Computed values

Within HSE12s+SOC, WS$_{3}$ (P6/mmm) is found to have an electronic DOS in a window of about ±0.4 eV centered on the Fermi energy of 0.364 states/eV per atom.

ZrTi (P-3m1) (2 + 2 superlattice) was studied in WC, where its electronic DOS in a window of about ±0.4 eV centered on the Fermi energy equals 1.296 states/eV per atom.

WPt (P$\bar{1}$) was studied in HSE12s, where its electronic DOS in a window of about ±0.4 eV centered on the Fermi energy equals 0.458 states/eV per atom.

Within r2SCAN+D3(BJ), PtPdTe$_{3}$Se (Cm) is found to have an electronic DOS in a window of about ±0.4 eV centered on the Fermi energy of 0.415 states/eV per atom.

CaLaPt4 (C2/m) was studied in HISS, where its electronic DOS in a window of about ±0.4 eV centered on the Fermi energy equals 0.514 states/eV per atom.

In$_{3}$B$_{4}$P$_{4}$As$_{3}$ (R3m) was studied in PBEsol, where its electronic DOS in a window of about ±0.4 eV centered on the Fermi energy equals 0.312 states/eV per atom.

Within PBEsol, LaZn$_{3}$Si (Fmm2) is found to have an electronic DOS in a window of about ±0.4 eV centered on the Fermi energy of 0.292 states/eV per atom.

Within HSE12s, Nb2CoIr (P4/mmm) is found to have an electronic DOS in a window of about ±0.4 eV centered on the Fermi energy of 0.800 states/eV per atom, a highest Γ-point phonon frequency of the simulation cell of 273.8 cm-1 and a mixing enthalpy with respect to P4/mmm NbIr and P4/mmm NbCo of -12.89 meV/atom.